DFT results

When the (11-20) surface of AlWCN in P3m1 (4.7 Å film) is calculated with PBE, the E_vac − EF is 4.01 eV. Experiment gives Au (Fm-3m) a mean surface energy of 1.41 J/m² (near melting point). When the Au(0 0 1) surface in I4/mmm (film 8.6 angstroms in thickness) is calculated with PBEsol, the specific surface energy is 1.41 J/m^2. When the ordered Hg0.5Zn0.5Se(11-20) surface in P3m1 (film 8.3 angstroms in thickness) is calculated with HSE06, the valence band maximum below the vacuum level is 6.18 eV. We ran r2SCAN on ScIn4AlN6 in Pm (remark: doubtful) and found that its hole effective mass (harmonic mean over directions) is 0.478 m0. We ran MACE-MPA-0 (machine-learned potential) on a v_{Pb}[0] center in 2H-PbI2 in P-3m1 (-3% biaxial (0001) strain, 27-atom supercell, Pb-rich conditions) (remark: doubtful: it includes the strain energy of another functional's geometry) and found that its E_f is 2.44 eV. When Y2Sc2In3N7 in Imm2 is calculated with HSE03, the calculated largest gap near EF is 2.057 eV and the calculated energy of the lowest unoccupied state relative to the highest occupied state is 2.057 eV. We ran PBE on the rock salt YSb(0 0 1) surface in Fm-3m (film 18.4 angstroms in thickness) (remark: doubtful: it includes the strain energy of another functional's geometry) and found that its specific surface energy is 0.50 J/m^2. When the double perovskite Ba2YNbO6(1 1 0) surface (film 12.0 angstroms in thickness) is calculated with PBE, the valence band maximum below the vacuum level is 5.22 eV. We ran LDA on ZrSSe in P-3m1 and found that its cell volume per atom is 22.3 Å3/atom. We ran MACE-MPA-0 (machine-learned potential) on a v_{Co}[0] center in CoAl3 in P4/mmm (32-atom cell, Co-rich growth conditions) and found that its E_f is 0.90 eV. We ran LAK on the (100) surface of InGaS2 in Pmn21 (7.6 Å film) (remark: doubtful: it includes the strain energy of another functional's geometry) and found that its specific surface energy is 0.34 J/m^2. When the LiP5(1 0 0) surface in Pna21 (film 15.7 angstroms in thickness) is calculated with PBE, the EA is 3.80 eV. When the Hf2ZrCN(11-20) surface in R3m (film 9.7 angstroms in thickness) is calculated with PBEsol, the calculated band gap is 0.00 eV. When SrTiO3 (Pm-3m) is measured, the formation enthalpy is -1672.4 kJ/mol (298 K). We ran PBEsol on antiferrodistortive SrTiO3 (remark: doubtful: it includes the strain energy of another functional's geometry) and found that its E_form is -3.42 eV/atom. When SiSeS in Ima2 is calculated with LDA (remark: doubtful: it includes the strain energy of another functional's geometry), the E_mix (ref. SiSe2 and SiS2, both C2/c) is 4.780 meV per atom. When a v_{Bi}[0] center in KBiF6 in Ia-3 (32-atom supercell) is calculated with PBE, the net spin magnetization integrated over the cell is 5 μ_B and the maximum local spin moment is 0.637 μ_B.